Simulation summary

Formula & Symmetry & System & Theory & Remark & Result \\
\hline
ordered Sr$_{0.5}$Ca$_{1.5}$Zn(110) & P4mm & t$_{film}$ = 7.9 Å & HISS & doubtful & density of states N(E) averaged over approximately E$_{F}$ ± 0.2 eV 0.710 states/eV per atom \\
InNb$_{2}$Ti$_{2}$(010) & C2/m & t$_{film}$ = 11.1 Å & GGA-PBEsol & - & calculated band-gap energy 0.00 eV \\
ordered In$_{0.5}$Al$_{0.5}$N & Cm & - & r²SCAN & - & a 10.74 Å; lattice parameter b 6.635 Å; unit-cell parameter c 7.859 Å \\
BaGe3Te2Se2 & Pm & - & r²SCAN & doubtful: it includes the strain energy of another functional's geometry & ΔH$_{mix}$ relative to BaGe$_{3}$Se$_{4}$ (Pm) and BaGe$_{3}$Te$_{4}$ (Pm) -12.80 meV atom⁻¹ \\
NiPS(010) & P2$_{1}$/c & t$_{film}$ = 10.9 Å & HSE12s & doubtful & calculated E$_{g}$ (direct) 0.292 eV \\
Zn$_{5}$CdS$_{5}$Se & Cm & $\mathrm{v_{S}}^{×}$ (site 2 of 5), periodic cell with 36 atoms & r²SCAN & - & mean radial shift ⟨Δr⟩ of the defect's first neighbours (negative if inward) -0.223 Å; maximum atomic displacement in the host lattice 0.600 Å \\
Ti4MoIr5 & P4/mmm & (101) surface, 8.5 Å film & r2SCAN+SOC & - & WF 3.94 eV \\
Pt$_{3}$MnO$_{8}$ & - & free-standing 2D crystal & EV93 & - & maximum local spin moment 2.908 Bohr magnetons \\
PdNiMn$_{2}$ & P4/mmm & - & SevenNet-l3i5 (machine-learned potential) & doubtful: it relaxed to a cell whose proportions differ from the given one's by over 8% & average volume per atom 14.0 Å^3/atom \\
Co$_{7}$Ti$_{4}$Ge$_{6}$ & Im-3m & $\mathrm{Mn_{Ti}}$, sublattice concentration 1/8 & r²SCAN & - & density of states N(E) averaged over approximately E$_{F}$ ± 0.4 eV 0.598 states/eV per atom; degree of spin polarisation around E$_{F}$ 12.22 %; net spin magnetic moment per cell 15.38 Bohr magnetons; maximum local spin moment 3.792 Bohr magnetons \\
AgAt & F-43m & neutral At vacancy, 32-atom cell & r²SCAN & - & mean radial shift ⟨Δr⟩ of the defect's first neighbours (negative if inward) 2.730 Å; maximum atomic displacement in the host lattice 2.730 Å \\
vanadium(III) nitride(110) & I4$_{1}$md & t$_{film}$ = 5.6 Å & r2SCAN+rVV10 & - & ionization potential (IP) 3.20 eV \\
MgNi2In4 & R-3m & (10-11) surface, 7.4 Å film & HSE06 & - & calculated band-gap energy 0.00 eV \\
Pt3Ag4 & R3 & neutral Pt-on-Ag antisite (site 1 of 2), 28-atom cell, Ag-rich & GGA-PBEsol & - & formation energy E$_{f}$ -0.09 eV \\
Pt$_{8}$Ir(001) & I4/mmm & t$_{film}$ = 3.9 Å & r²SCAN & - & average nearest-neighbour interatomic distance 2.610 Å; slab thickness between the outermost nuclei 2.456 Å; shortest interatomic contact 2.606 Å \\
BiAs$_{3}$Se$_{6}$(010) & P2$_{1}$/m & t$_{film}$ = 7.7 Å & LDA & - & calculated band-gap energy 0.62 eV \\
Ga$_{2}$ZnRhSc$_{4}$ & R-3m & $\mathrm{Zn_{Ga}}^{×}$, periodic cell with 32 atoms & GGA-PBEsol & - & density of states N(E) averaged over approximately E$_{F}$ ± 0.4 eV 0.560 states/eV per atom \\
Ni$_{2}$Pd$_{3}$Co$_{2}$(11-20) & R3m & t$_{film}$ = 6.5 Å & SOGGA & - & density of states N(E) averaged over approximately E$_{F}$ ± 0.2 eV 1.282 states/eV per atom; degree of spin polarisation around E$_{F}$ -70.37 %; maximum local spin moment 2.060 Bohr magnetons \\
L10 NiCo(110) & - & t$_{film}$ = 10.3 Å & WC & - & net magnetization 1.22 μB per atom \\
In2AlGaS3Se & - & sheet & HSE06@PBE & - & calculated band-gap energy 2.82 eV \\
LiNaTe(010) & Pnma & t$_{film}$ = 11.4 Å & PET-MAD-S 1.6 (machine-learned potential) & - & E$_{surf}$ 0.44 J m-2 \\
YPtAg & - & (010) film, about 14 Å thick (on the ordered crystal's own axes) & HSE06 & - & density of states N(E) averaged over approximately E$_{F}$ ± 0.2 eV 0.391 states/eV per atom \\
triiron aluminide(0001) & P6$_{3}$/mmc & t$_{film}$ = 10.3 Å & r²SCAN & - & WF 4.91 eV \\
Zr6PtGe2 & P31m & neutral Pt-on-Ge antisite, 27-atom cell & r²SCAN & - & mean radial shift ⟨Δr⟩ of the defect's first neighbours (negative if inward) 0.033 Å; maximum atomic displacement in the host lattice 0.221 Å \\
TaPt8 & I4/mmm & (001) surface, 3.9 Å film & r2SCAN+SOC & doubtful: it includes the strain energy of another functional's geometry & E$_{surf}$ 2.23 J m-2 \\
Ba3SiO5 & P-43m & Sb substituting for Si, 1 in 4 & DD-r2SCANH & doubtful & calculated widest band gap in the vicinity of the Fermi level 2.568 eV \\
yttrium tetraboride & P4/mbm & $\mathrm{Br_{B}}$ (site 2 of 3), sublattice concentration 1/32 & r²SCAN & - & ΔE$_{sub}$ 6.70 eV \\
Mo3N2 & R-3m & - & GGA-PBEsol & - & density of states N(E) averaged over approximately E$_{F}$ ± 0.4 eV 0.533 states/eV per atom \\
Al$_{2}$IrV(110) & Fm-3m & t$_{film}$ = 4.3 Å & PBEsol+SOC & - & density of states N(E) averaged over approximately E$_{F}$ ± 0.2 eV 1.060 states/eV per atom; maximum local spin moment 1.286 Bohr magnetons; highest atom-resolved orbital moment m$_{L}$ in absolute value 0.028 Bohr magnetons \\
GaCo$_{3}$Sc$_{2}$ & P6$_{3}$/mmc & - & r²SCAN & doubtful: the cells may be in different spin or electronic states, so their differences needn't come from the stated change & average volume per atom 13.8 Å^3/atom \\
AuPb$_{2}$I$_{7}$(100) & P-1 & t$_{film}$ = 8.6 Å & PBEsol+D3(BJ) & - & calculated band-gap energy 0.89 eV \\
HfBa$_{2}$Se$_{4}$(100) & I4/mmm & t$_{film}$ = 12.8 Å & HISS & doubtful: it includes the strain energy of another functional's geometry & E$_{surf}$ 0.43 J m-2 \\